DFT results

formula, space group, case, theory, result
triclinic As6 In7 P1, P1, -, r2SCANh, calculated largest gap near E_F 0.648 eV; calculated HOMO-LUMO energy gap ΔE_HL 0.648 eV
Fe2CoPtNi2, P4mm, "(110) surface, 5.5 Å film", HSE06, net spin moment 1.77 μ_B/atom